| Formula | Symmetry | Case | Method | Calculated direct band gap [eV] |
|---|---|---|---|---|
| KHBr2 | R-3m | lattice fixed to that of KHCl2 | optPBE-vdW | 4.747 |
| Al3InP2As2 | R3m | under 4 GPa pressure | r2SCAN+D3(BJ) | 2.393 |